DFT results

1. O-vacancy defect in amorphous Ga₂O₃, sample #3, 180 atoms: HISS + transition-state theory with r2SCAN prefactors (remark: a learned potential made the glass; not checked against measurements) activation energy of the defect's diffusivity (charge +2, 100 to 400 °C) 1.76 eV, log10 of the diffusivity's Arrhenius prefactor in cm²/s (charge +2, 100 to 400 °C) -2.0
2. coherently strained Re on Ta(110), 3 atomic layers: r2SCAN+rVV10 work function 4.75 eV, shortest distance from the first layer to substrate Ta 2.71 Å, Bader charge per atom of the first layer -0.46 e, magnitude of the top layer's Hirshfeld spin moment per atom 0.00 μB, top layer's d-band centre relative to the Fermi level -0.65 eV
3. polar orthorhombic (Pca21) HfO2 with Al on 12.5% of the cation sites and compensating vacancies on 3.12% of the O sites, (001) film at 0% biaxial strain, one quasi-random Hf28Al4O62 cell, single domain, axis 1 the long one and 3 along the polarization as counted from fluorite: DFT-r2SCAN (remark: not checked against measurements; a more distorted form of the stress-free polar phase is lower) elastic constant C44 84 GPa, elastic constant C55 35 GPa, elastic constant C66 90 GPa
4. an extra In atom in porous organosilicate glass (SiCOH) with two methyl groups to three Si, charge 0, mean over cells' lowest sites: DFT-r2SCAN (remark: not checked against measurements; the glass is a bond-switching model) solution energy (against bulk In) 2.00 eV, solution energy (against a free In atom) -0.39 eV
5. aqueous-phase conversion of [Ga(H₂O)₆]³⁺ to [Ga(C₂H₄NO₂)(H₂O)₄]²⁺ by uptake of C₂H₄NO₂⁻ and loss of 2 H₂O, ligand, in any protonation state: acetohydroxamate: DLPNO-CCSD(T)/CBS//B3LYP-D4 plus ωB97M-V/SMD solvation with no outer waters (remark: the same calculation in ωB97M-V/SMD missed its lab check; the method's mean absolute error on like measurements is 9.5 log units) log10 of the binding constant at 25 °C 28.6
6. (O₂)_i in amorphous In–Ga–Zn–O (In:Ga:Zn = 4:2:3), at a site beside a void where it rests at charge -1 as a superoxide ion, with O bonded to Zn at 2.10 Å, Zn at 2.17 Å, and O bonded to Zn at 2.05 Å, Zn at 2.48 Å: HSE06 (relaxed in HSE06) (remark: a learned potential made the glass; not checked against measurements, and a related check on crystals missed; one site in one model; includes a lasting rearrangement of the glass) transition level below conduction band (-1/-2) 0.27 eV
7. conversion of HCl and Si(OH)₃(OHfF₃) to Si(OH)₄ and HfF₃Cl in an aqueous medium, un-ionized molecules at 1 M in pure water, without explicit solvation: ωB97M-V/SMD//B3LYP-D4 (remark: checked against only a few measurements) Gibbs energy of reaction at 25 °C -8.5 kJ/mol, electronic energy of reaction -3.5 kJ/mol
8. hydroxylated (001) face of monoclinic-phase ZrO₂ bearing 7.5 bridging OH groups per square nanometer: HSE06 ΔSCF on r2SCAN+rVV10 geometries (remark: its lab check passed, but had no case like this; its calibration, in a metal, may not carry over) core-level Zr 3d5/2 binding energy (interior line, about 5 Å deep, from the vacuum level, calibrated to one measured line) 186.68 eV
9. C on Si's site near the interface of SiO2 on 4H-SiC(1-100), 2.0 Å into the 4H-SiC from interface 1, at a site bonded to 4 C: DFT-r2SCAN (remark: one site in one model; includes a wider rearrangement of the stack; the same calculation in HSE06 missed its lab check) effective correlation energy U (charge +1) 1.67 eV
10. amorphous HfSiO₄ network, reaction Hf-O + NH3 → Hf-NH2 + H-O of one molecule with one Hf-O bond, one representative bond of length 2.07 Å between the attacked Hf (bound to 6 O) and the departing O (bound to 1 Si and 2 Hf, at 100° and 141° to the bond): PBE0-D3(BJ) on r2SCAN+rVV10 geometries (remark: not checked against measurements; a learned potential made the glass; the search is unsure in glasses with a metal) energy of the molecule beside the bond before it reacts (relative to the free gas and the empty glass) -0.39 eV
11. gas-phase ligand exchange Ru(dmpd)2 + Al(CH3)3 → Ru(dmpd)(CH3) + Al(dmpd)(CH3)2, dmpd: 2,4-dimethylpentadienyl: r2SCAN-D4//ωB97X-D3(BJ) (remark: not checked against measurements) reaction enthalpy at 298 K 212.8 kJ/mol
12. the reaction CH3CH* → CH3* + CH* on Cu(111): rev-vdW-DF2 (remark: this method missed its lab check) activation barrier from the adsorbed reactant 1.32 eV
13. gaseous RhMe(CO)⁺, doublet, cation of: carbonyl(methyl)rhodium: ωB97X-D3(BJ) Hirshfeld charge on the Rh atom 0.71 e, Hirshfeld charge on the methyl ligand 0.11 e, Hirshfeld charge on the carbonyl ligand 0.18 e, Hirshfeld spin population on the Rh atom 0.99, Hirshfeld spin population on the methyl ligand -0.02, Hirshfeld spin population on the carbonyl ligand 0.03
14. CH₂-bridged OSG (SiCOH) with CH₂ at 25% of the bridging sites (modeled as Si₃₂C₁₆O₄₈H₃₂), reaction Si-O + NH3 → Si-NH2 + H-O of one molecule with one Si-O bond, local geometry of one site selected for a low transition state: Si–O 1.62 Å, Si–O–Si 135°, 4 O nearest neighbours at the attacked Si, 2 Si at the leaving O: rev-vdW-DF2 on r2SCAN+rVV10 geometries (remark: the same calculation in r2SCAN+rVV10 missed its lab check on reaction energies; the glass is a bond-switching model) reaction energy (from the free gas and the empty glass, negative if favourable) 0.33 eV
15. electron-impact ion-pair formation from gas-phase MgHCl giving MgH⁺ and Cl⁻: B2GP-PLYP-D3(BJ)//ωB97X-D3(BJ) (remark: not checked against measurements) thermochemical threshold energy at 0 K 8.29 eV
16. the gas-phase silylation HfCl4 + SiH2Cl2 → Hf(SiHCl2)Cl3 + HCl: ωB97M-V//ωB97X-D3(BJ) (remark: not checked against measurements; the saddle lies below the separated products) activation enthalpy at 298 K (from separated reactants, singlet path) 193.9 kJ/mol
17. 4H-SiC(0001):H (1 H per top Si), band of the bend of SiH bonded to three C (8 modes per cell) at the reacting site after the step Si-H* + HfCl4 → Si-HfCl3* + HCl, supercell cross-section 1.0 nm²: rev-vdW-DF2 (remark: the product may have lower forms; less sure, as it couples to atoms that were held) harmonic wavenumber (intensity-weighted mean) 756 cm-1
18. reaction Ti(CH3CH(CH3)O)* → Ti(CH3C(CH3)O)* + H* on Al-terminated γ-TiAl(110): r2SCAN+rVV10//rev-vdW-DF2 (remark: the same calculation in rev-vdW-DF2 missed its lab check; the energy of spin polarization is rev-vdW-DF2's; the barrier may be too low, as DFT didn't follow the whole path; the slab's lower magnetic state isn't used) activation barrier from the adsorbed reactant 0.75 eV
19. interstitial C in a stack with an a-HfO₂ dielectric and Ru(0001) top and bottom electrodes, 1.0 Å from the outermost atomic plane of the electrode at interface 1, 10.5×10¹³ cm⁻²: LAK (remark: one site in one model; only its sign was checked against measurements) shift of the electron barrier (positive if the effective work function rises) 0.11 eV
20. native copper oxide modeled as Cu₂O(100) with 5.6 bridging OH nm⁻², reaction O-H* + MoO2Br2 → O-MoO2Br* + HBr, simulation cell cross-section 1.43 nm²: r2SCAN+rVV10 H-Br distance at the transition state (a bond that the reaction forms) 1.79 Å, Mo-O distance at the transition state (a bond that the reaction forms) 1.97 Å, O-H distance at the transition state (a bond that the reaction breaks) 1.12 Å, Mo-Br distance at the transition state (a bond that the reaction breaks) 3.34 Å, lower bound on the transition state's imaginary frequency 78 cm-1, zero-point correction to the transition-state energy (relative to the separated reactants) -0.10 eV
21. gas-phase dissociative electron attachment e⁻ + Hdmap → CH3CH(CH2)OH + NMe2⁻, parent molecule: 1-dimethylamino-2-propanol: ωB97M-V//ωB97X-D3(BJ) (remark: not checked against measurements) thermochemical threshold energy at 0 K 2.97 eV
22. interstitial O in amorphous In-Ga oxide (In:Ga = 2:1), at a site where it rests at charge 0 as a peroxide ion, with O bonded to Ga at 2.03 Å, In at 2.17 Å, In at 2.58 Å, and O bonded to Ga at 2.13 Å, In at 2.23 Å: DFT-r2SCAN (remark: a learned potential made the glass; not checked against measurements, and a related check on crystals missed; the RPA puts such levels lower in energy; one site in one model) transition level below conduction band (0/-2) 0.37 eV
23. reaction InH₂Cl⁺(g) → InHCl(g) + H⁺(g): ωB97M-V//ωB97X-D3(BJ) (remark: not checked against measurements) dissociation energy at 0 K 6.18 eV
24. free-standing cubic (P4̄3m) HfO₂(111) slab with 4 cation layers, clean surface, symmetry-constrained: HSE06 on r2SCAN+rVV10 geometries (remark: not checked against measurements; keeps its phase only while its symmetry is held; the k-mesh can miss a band edge) electron affinity (from the bulk band edge, face with the higher vacuum level) 2.39 eV, electron affinity (from the bulk band edge, face with the lower vacuum level) 2.35 eV
25. reaction IrCp(CO)* → Ir(CO)* + (Cp)* on Al/Ir-terminated IrAl(110): RPBE//rev-vdW-DF2 activation barrier from the adsorbed reactant 1.20 eV
26. CO₂(ads) → CO(ads) + O(ads) on RhAl(110) with mixed Al/Rh termination: rev-vdW-DF2 O-C distance in the transition state (breaking bond) 1.81 Å, magnitude of the transition state's imaginary frequency (rigid slab) 336 cm-1, net Bader charge on the adsorbate in the transition state -1.22 e, zero-point correction to the forward barrier -0.04 eV
27. gas-phase dissociative ionization e⁻ + Ta(NEt)Cl3 → TaCl3 + NEt⁺ (rearranged) + 2 e⁻: PBE0-D3(BJ)//ωB97X-D3(BJ) (remark: not checked against measurements; a ground state's spin is unsure) thermochemical threshold energy at 0 K 12.96 eV
28. carbon–yttrium neutral-atom pair in isolation, lowest electronic state found, relative to the separated-atom limit: scalar-relativistic Hartree-Fock (remark: not checked against measurements) interaction energy (0.125 Å apart) 10897.7 eV, interaction energy (0.15 Å apart) 7861.3 eV, interaction energy (0.2 Å apart) 4576.0 eV, interaction energy (0.25 Å apart) 2973.4 eV, interaction energy (0.3 Å apart) 2006.7 eV, interaction energy (0.35 Å apart) 1378.9 eV
29. the gas-phase dissociation GeH2Br → GeHBr + H: PBE0-D3(BJ)//ωB97X-D3(BJ) (remark: not checked against measurements) bond dissociation energy at 0 K 1.92 eV
30. generalized stacking fault at half of the 1/6[112̄] displacement on (111) in a random fcc Au₀.₇₅Pt₀.₂₅ alloy, local composition same as the bulk alloy (unsegregated): DFT-r2SCAN (remark: not checked against measurements) generalized stacking fault energy 121 mJ/m²
31. Sn_Nb point defect in R3c LiNbO₃, located at the 180° domain wall with wall plane (112̄0), wall of Y type, charge -1, defect at (0, 0, 0) in the non-polar parent phase's rhombohedral cell, coverage of one defect per 82 Å² of wall: LDA on r2SCAN+rVV10 geometries (remark: not checked against measurements; uncorrected for its images' field, which can attract the wall) barrier for the wall to step through the defect (easier direction) 0.117 eV, barrier for the wall to step through the defect (harder direction) 0.117 eV, highest overall climb for the wall to pass the defect (easier direction) 0.239 eV, highest overall climb for the wall to pass the defect (harder direction) 0.242 eV
32. gas-phase reaction SbCl3(NMe3) → SbCl3 + NMe3: a collision-limit estimate on CCSD(T)//PBE0-D3(BJ) (remark: not checked against measurements) log10 of an upper bound on the high-pressure rate constant in s⁻¹ (200 °C) 11.3, log10 of an upper bound on the high-pressure rate constant in s⁻¹ (300 °C) 12.5